r2SCAN gives a neutral Ag vacancy (V(Ag)) in K₃Ag₃Sb₂ (potassium silver antimonide) (space group R-3m) (32-atom cell, from the pure elements) a formation enthalpy of 1.04 eV. HSEsol predicts that the (11-20) surface of Ba2AgSi (space group R3m) (6.8 Å film) has a work function Φ of 2.61 eV. r2SCAN+SOC gives the (100) surface of BaAu₃Ge (barium gold germanide) (space group I4mm) (11.9 Å film) a work function Φ of 3.79 eV. mTASK predicts that ordered Si₀.₅Ge₀.₅O₂ (space group C222₁) has a calculated band-gap energy of 7.25 eV. HISS predicts that a neutral Zr-on-In antisite (Zr(In)) (site 1 of 2) in ordered Zr₃In₀.₇₅Ga₀.₂₅ (space group P4/mmm) (32-atom cell) has an average DOS within approximately ±0.4 eV of the Fermi level of 0.748 states/eV per atom. r2SCAN gives the (100) surface of Ga5PSb4 (space group Imm2) (4.2 Å film) a mean nearest-neighbour (NN) spacing of 2.486 angstrom, an extent of the slab's atomic coordinates along the surface normal of 3.062 angstrom and a shortest nearest-neighbor distance of 2.289 angstrom. SevenNet-l3i5 (machine-learned potential) gives BiGaTeO₆ (space group P312) (remark: without LO-TO splitting) a top zone-centre optical mode of 667 cm^-1. r2SCAN+SOC predicts that the (100) surface of BaMgAg intermetallic (space group P4/nmm) (9.4 Å film) has a calculated band-gap energy of 0.00 eV.